{"formula": "bilayer of α-In2Se3 (fourfold side up) on α-In2Se3 (fourfold side down) in AbBcA AcBbA stacking", "case": "under 0.5 GPa of vertical compressive stress, atomic planes lettered upward, capitals mark anions", "xc": "rev-vdW-DF2", "remark": "not checked against measurements; a layer's own planes slip at some shifts, so it may keep its form only by symmetry; sensitive to the choice of valence shells", "energy (enthalpy) relative to AbBcA BaCcB stacking [meV per unit cell]": 147.45, "d_int (distance between the layers' facing atomic planes) [Å]": 3.663}